Calculated properties

## ZnIrMg (space group Imma, No. 74), Au-on-Ir substitution (Au_Ir), with 12.5% gold
HSE results
electronic density of states near the Fermi level (within about 0.4 eV): 0.330 states/eV per atom